DFT results

With r2SCAN, we obtain for the YCoRuGe2(100) surface (space group #119) (8.1 Å thin film) a calculated E_gap of 0.00 eV.
Calculations on the NbNiAl2(100) surface (space group #119) (7.5 Å thin film) with LDA yield a calculated E_gap of 0.00 eV.
Calculations on the AuCoS2(10-10) surface (space group #166) (4.8 Å thin film) with HSE06 (remark: doubtful) yield a calculated E_gap of 0.00 eV.
With HSE12, we obtain for ZrO2 (space group P42/nmc) a calculated E_gap of 6.27 eV. In experiments on it, the band gap is 5.8 eV (tetragonal).
Calculations on the Ca2Pd(10-10) surface (space group #189) (6.8 Å thin film) with HSE06 (remark: doubtful: the gap is so narrow that the bands may be crossed or inverted) yield a calculated E_gap of 0.06 eV.
Calculations on RbMgP (space group #129) with HSE06 yield a calculated E_gap of 2.28 eV.
With HSE06, we obtain for YNi2SiP (space group I4mm) a calculated E_gap of 0.00 eV.
With AM05, we obtain for the In4GaAs4Sb(100) surface (space group #44) (8.6 Å thin film) a calculated E_gap of 0.74 eV.
Calculations on the cubic calcium hexafluorozirconate(001) surface (space group #225) (8.5 Å thin film) with LDA yield a calculated E_gap of 6.76 eV.
With r2SCAN, we obtain for the CdZn4Se2Te3(11-20) surface (space group #160) (6.3 Å thin film) a calculated E_gap of 2.16 eV.
With PBEsol+DMFT, we obtain for Fe4Ir4Mn4AlGa3 (space group P-43m) a calculated E_gap of 0.00 eV.
With HSE06, we obtain for AuO (space group #88) a calculated E_gap of 1.21 eV.
With HSE06, we obtain for the ordered Ta0.5Nb0.5W(110) surface (space group #225) (9.1 Å thin film) a calculated E_gap of 0.00 eV.
With HSE06, we obtain for the Ag3Te(100) surface (space group #139) (4.3 Å thin film) a calculated E_gap of 0.70 eV.
Calculations on the SnGe4S4Te(11-20) surface (space group #160) (3.9 Å thin film) with HSE06 yield a calculated E_gap of 1.69 eV.
Calculations on the ScPtNiGa(10-10) surface (space group #186) (7.2 Å thin film) with HISS+SOC yield a calculated E_gap of 0.00 eV.